- Al5AsSb4 in R3m: DFT (PBEsol) atomic volume 28.0 Å^3/atom